DFT results

When BCl3 on fluorinated m-ZrO2(001) (7.5 bridging F/nm²) (0.93 intact molecules per nm²) is calculated with rev-vdW-DF2//r2SCAN+rVV10 (remark: not checked against measurements; partly dissociated, with a bond stretched by over 18%), the adsorption energy (negative if bound) is -1.10 eV.
When a magnesium atom occupying an aluminum lattice site neighboring a copper interstitial in α-Al2O3 (R-3c, No. 167) (charge -1, spin 1/2, about C3 symmetry, nucleus: Mg with 6 O at 1.91 to 2.20 Å, part of the defect, 2.48 Å from the atom with the most spin) is calculated with DD-PBE0 on HSE06 geometries (remark: this charge is never the stable one; the isotropic part lacks core polarization), the isotropic ²⁵Mg hyperfine coupling a is -0.30 MHz and the axial ²⁵Mg hyperfine coupling b (A∥ = a + 2b) is -0.08 MHz.
When a platinum substitutional neighboring a silicon self-interstitial in Si (total magnetization (μB): 1 for q = +1, 0 for q = 0) is calculated with HSE06 (remark: it has rearranged away from the named sites; from an extrapolated curve; such values missed their lab check), the relaxation energy (charge +1, from the geometry of charge 0) is 0.10 eV and the Huang Rhys factor (charge +1, from the geometry of charge 0) is 3.9.
When the aqueous cleavage of the Si-O bond of Si(OSiH3)(OH)2-OH (a cluster model of SiO2) by HF2⁻ with NH4⁺ (3 further explicit waters, etchant at 1 mol/L, its parts already together, associative path) is calculated with LC-ωPBE-D3(BJ)/SMD//B3LYP-D4 (remark: this method missed its lab check; the change with temperature is unreliable), the log10 of the Eyring rate per bond in s⁻¹ (80 °C, 1 mol/L of preassociated etchant) is 4.1.